Calculated properties

According to GGA-PBEsol, ordered In0.5Ga0.5P0.5As0.5 (P3m1) (-2.4% biaxial strain parallel to (0001)) has a lowest ω_opt(Γ) (< 0 if imaginary) of 47.19 cm^-1.
At the GGA-PBE level, K2PbO3 (Cmcm) shows a lowest ω_opt(Γ) (< 0 if imaginary) of -106.5 cm^-1.
At the Tersoff (force field) level, GeSi5 (P3m1) (+1.5% biaxial strain in the (0001) plane) shows a lowest ω_opt(Γ) (< 0 if imaginary) of 113.9 cm^-1.
According to PET-MAD-S 1.6 (machine-learned potential), ordered In0.5Ga0.5N (P3m1) (under 2 GPa) has a lowest ω_opt(Γ) (< 0 if imaginary) of 110.4 cm^-1.
According to GGA-PBEsol, PbSi3C4 (Pmm2) (in the SnSi3C4 lattice) has a lowest ω_opt(Γ) (< 0 if imaginary) of 133.1 cm^-1.
At the SevenNet-0 (machine-learned potential) level, Ag2SeBr6 (Fm-3m) shows a lowest ω_opt(Γ) (< 0 if imaginary) of -72.39 cm^-1.
At the AM05 level, InP (P6_3mc) (in the InAs lattice) shows a lowest ω_opt(Γ) (< 0 if imaginary) of 58.30 cm^-1.
According to PET-MAD-S 1.6 (machine-learned potential), GeGa2Te4 (I-4m2) has a lowest ω_opt(Γ) (< 0 if imaginary) of -106.2 cm^-1.
According to GGA-PBE, LaSrKTeO6 (F-43m) has a lowest ω_opt(Γ) (< 0 if imaginary) of -247.6 cm^-1.
At the MACE-MPA-0 (machine-learned potential) level, Li3Ti2SbO6 (C2/m) (remark: doubtful: it relaxed to a cell whose proportions differ from the given one's by over 8%) shows a lowest ω_opt(Γ) (< 0 if imaginary) of -56.40 cm^-1.
According to PET-OMat-S (machine-learned potential), NbTa2C3 (I4/mmm) has a lowest ω_opt(Γ) (< 0 if imaginary) of 127.4 cm^-1.
According to MACE-MPA-0 (machine-learned potential), Ga3GdB3 (R3m) has a lowest ω_opt(Γ) (< 0 if imaginary) of 40.06 cm^-1.
According to PET-OMat-S (machine-learned potential), a sheet of NbWTe4 has a lowest ω_opt(Γ) (< 0 if imaginary) of 58.61 cm^-1.
According to SevenNet-0+D3(BJ) (machine-learned potential), ordered In0.5Ga0.5S0.5Se0.5 (P-6m2) (-3% [0001] uniaxial strain, lateral dimensions fixed) has a lowest ω_opt(Γ) (< 0 if imaginary) of 22.64 cm^-1.
At the PET-OMAD-S+D3(BJ) (machine-learned potential) level, AsPSeTe2 (R3m) shows a lowest ω_opt(Γ) (< 0 if imaginary) of 65.11 cm^-1.
According to PET-MAD-S 1.6 (machine-learned potential), MoZrN2 (P-6m2) has a lowest ω_opt(Γ) (< 0 if imaginary) of -146.5 cm^-1.